Calculated properties

compound	symmetry	system	functional	substitutional energy [eV]
BaSrTiSe4	P21/m	Zr substituting for Ti, 1 in 4	MACE-MPA-0 (machine-learned potential)	-0.18